At the PET-OMat-S (machine-learned potential) level, Ti2VSi3 (Amm2) shows a min. optical phonon freq. at Γ (imag. as negative) of 147.6 cm^-1.

According to DFT (PBEsol), tetragonal Hf4CN3 (P4/mmm) has a min. optical phonon freq. at Γ (imag. as negative) of 109.0 cm^-1.

According to EAM (force field), rhombohedral Co2Ag2Cu (R3m) has a min. optical phonon freq. at Γ (imag. as negative) of 53.09 cm^-1.

According to DFT (PBEsol), orthorhombic NbRu3Ni2Al4 (Amm2) has a min. optical phonon freq. at Γ (imag. as negative) of 97.65 cm^-1.

According to DFT (PBEsol), orthorhombic Nb5Ru6Pd (Immm) has a min. optical phonon freq. at Γ (imag. as negative) of 86.53 cm^-1.

According to MACE-MPA-0 (machine-learned potential), Sc5Co4Pd (P4/mmm) has a min. optical phonon freq. at Γ (imag. as negative) of 54.97 cm^-1.

At the DFT (PBEsol) level, MgLaIr2Ge2 (P-3m1) shows a min. optical phonon freq. at Γ (imag. as negative) of 55.19 cm^-1.

At the PET-MAD-S 1.6 (machine-learned potential) level, CaZr5N6 (C2/m) shows a min. optical phonon freq. at Γ (imag. as negative) of 143.8 cm^-1.

At the DFT (PBEsol) level, trigonal RbLiPbCl6 (P312) shows a min. optical phonon freq. at Γ (imag. as negative) of 43.21 cm^-1, an average high-frequency dielectric constant of 3.063 and an orientationally averaged refractive index in the long-wavelength limit of 1.750.

According to DFT (PBEsol), tetragonal CaTaNO2 (I4/mcm) has a min. optical phonon freq. at Γ (imag. as negative) of -153.1 cm^-1.

At the PET-OMAD-S (machine-learned potential) level, CuAl8 (I4/mmm) shows a min. optical phonon freq. at Γ (imag. as negative) of 79.95 cm^-1.

According to PET-MAD-S 1.6 (machine-learned potential), tetragonal PtAuAgZn (P4mm) has a min. optical phonon freq. at Γ (imag. as negative) of 57.11 cm^-1.